tetragonal LiLa$_{2}$Rh$_{4}$As$_{3}$ (space group P-4m2, #115) by r²SCAN -> ρλ along the worst axis 54.6 ×10⁻¹⁶ Ω m²
Sc4Co2IrCu (space group R-3m) by r²SCAN -> ρλ along the worst axis 17.3 ×10⁻¹⁶ Ω m²
CuAs (space group P63/mmc) by r²SCAN -> ρλ along the worst axis 8.49 ×10⁻¹⁶ Ω m²
tetragonal SrHfZrIr$_{2}$ (space group I-4m2, #119) by r²SCAN -> ρλ along the worst axis 22.5 ×10⁻¹⁶ Ω m²
Ca8Pt2Sb (space group C2/m) by r²SCAN -> ρλ along the worst axis 48.5 ×10⁻¹⁶ Ω m²
orthorhombic La$_{3}$GeP (space group Pmmn, #59) by r2SCAN+rVV10 -> ρλ along the worst axis 32.8 ×10⁻¹⁶ Ω m², degree of transport spin polarisation 7 %
tetragonal Ag$_{2}$AuSiS$_{4}$ (space group I-42m, #121) by r²SCAN -> ρλ along the worst axis 67.8 ×10⁻¹⁶ Ω m²
tetragonal SrPd$_{2}$AsP (space group I4/mmm, #139) by r²SCAN -> ρλ along the worst axis 78.9 ×10⁻¹⁶ Ω m²
tetragonal LaNiSiH (space group P4/nmm, #129) by r²SCAN -> ρλ along the worst axis 25.7 ×10⁻¹⁶ Ω m²
monoclinic Sc$_{6}$GeAs$_{3}$P$_{2}$ (space group C2/m, #12) by r²SCAN -> ρλ along the worst axis 47.2 ×10⁻¹⁶ Ω m²
hexagonal CaPd$_{6}$Sn$_{4}$ (space group P-6m2, #187) by r²SCAN -> ρλ along the worst axis 26.3 ×10⁻¹⁶ Ω m²
orthorhombic HfTi$_{5}$Zn$_{6}$ (space group Immm, #71) by r²SCAN -> ρλ along the worst axis 67.2 ×10⁻¹⁶ Ω m²
orthorhombic PtAsS (space group Pca2$_{1}$, #29) by r²SCAN -> ρλ along the worst axis 32.3 ×10⁻¹⁶ Ω m²
hexagonal SrRh$_{6}$Sb$_{3}$As (space group P-6m2, #187) by r²SCAN -> ρλ along the worst axis 19.2 ×10⁻¹⁶ Ω m²
tetragonal ScIr$_{2}$Ga (space group P4/mmm, #123) by r²SCAN -> ρλ along the worst axis 42.3 ×10⁻¹⁶ Ω m²
tetragonal Ti$_{2}$CrAu (space group P4/mmm, #123) by r²SCAN -> ρλ along the worst axis 10.3 ×10⁻¹⁶ Ω m², degree of transport spin polarisation -3 %